crystal  symmetry  case  theory  remark  result
yttrium orthoaluminate(10-10) surface  P63cm  -  r²SCAN  -  surface energy 1.05 J/m2
BiMnVO5  P-1  transition: Néel  HSE06 fit to orders  from a doubtful fit  mean-field Néel temperature by the fit to orders in HSE06 15 K; Curie-Weiss temperature by the fit to orders in HSE06 -6 K; magnon bandwidth by the fit to orders in HSE06 2 meV; magnon speed by the fit to orders in HSE06 0.8 km/s